* amorphous SiO₂ with one OH group per six Si atoms (Si₃₆O₇₅H₆ model), one HF molecule, at one cell's lowest site, centred 2.55 Å from the nearest atom of the undisturbed glass, closest contact H to O 1.59 Å, at rest: r2SCAN+rVV10 (remark: the glass is a bond-switching model) molecular Bader charge -0.05 e, length of the intramolecular bond (r_intra) 0.965 angstrom, displacement of the most displaced atom of the amorphous host 0.25 angstrom, glass strain energy 0.12 eV
* Si₃₂P₄O₇₄ supercell representing PSG with Si/P = 8, one CH4 molecule, at one cell's bottleneck, in a ring of 7 Si, 2 P and 9 O atoms, centred 1.8 Å from the nearest atom of the undisturbed glass, closest contact H to O 2.02 Å, at the transition state: r2SCAN+rVV10 (remark: the glass is a bond-switching model) molecular Bader charge -0.01 e, length of the molecule's longest bond 1.086 angstrom, displacement of the most displaced atom of the amorphous host 0.99 angstrom, glass strain energy 0.89 eV